clean Co(0001), surface Co atom (bonded to 9 Co, and to O of the adsorbate; 0.3 Å above the adsorbate-free surface's top heavy atom) beside intact adsorbed N2O, coverage 1.19 × 10¹⁴ cm⁻² / r2SCAN ΔSCF on r2SCAN+rVV10 geometries (remark: at best metastable, as a reacted form is lower; about the mean of a spin-split line) / XPS chemical shift of Co 2p3/2 from the substrate component: 0.03 eV / Co 2p3/2 CLS in the initial-state approximation, relative to the substrate peak: 0.13 eV / ΔBE_final(Co 2p3/2) vs. substrate peak: -0.10 eV
adsorbate-free CoSi2(111) cut to expose an intact Si-Co-Si sandwich layer, surface Co atom (bonded to 7 Si, and to I of the adsorbate; 0.5 Å below the adsorbate-free surface's top heavy atom; one of 3 alike) beside reacted SiI4 (split into I2Si (on Co and Si) and 2 × I (on Co and Si)), coverage 0.91 × 10¹⁴ cm⁻² / PBEsol ΔSCF on r2SCAN+rVV10 geometries (remark: its lab check passed, but had no case like this; other products may be lower) / XPS chemical shift of Co 2p3/2 from the substrate component: -0.12 eV